Simulation summary

Within rSCAN, bismoclite (BiOCl) is found to have a mean electron effective mass of 0.36 m_e.
Within GGA-PBEsol, monoclinic RhNbO4 (001) (P2/c, no. 13) (12.8 Å thick layer) is found to have a surface energy of 1.6 J/m2.
orthorhombic CaRhSn2 (001) (Cmcm, no. 63) (11.2 Å thick layer) was studied in HSE, where its work function equals 4.1 eV.
Within GGA-PBEsol, tetragonal Pb4SnSeTe4 (110) (I4mm, no. 107) (9.5 Å thick layer) is found to have an electron affinity of 3.9 eV.
Within DFT-LDA, hexagonal BaSi2 (10-11) (P6/mmm, no. 191) (8.7 Å thick layer) is found to have a work function of 3.3 eV.
Within HSE, ZrTaTiWC4 (Cm) is found to have a calculated band gap of 0.0 eV.
Within HSE, a neutral Se vacancy (site 3 of 3) in a sheet of Hf3TiS5Se3 (36-atom cell) (remark: doubtful: a missing or small moment may come from starting with too little spin, or none) is found to have an electron affinity of 4.9 eV.
Neutral C on the Ga site in rhombohedral Ti2GaC (R-3m, no. 166) (supercell of 64 atoms) was studied in GGA-PBEsol, where its density of states within about 0.4 eV of the Fermi level equals 0.413 states/eV per atom.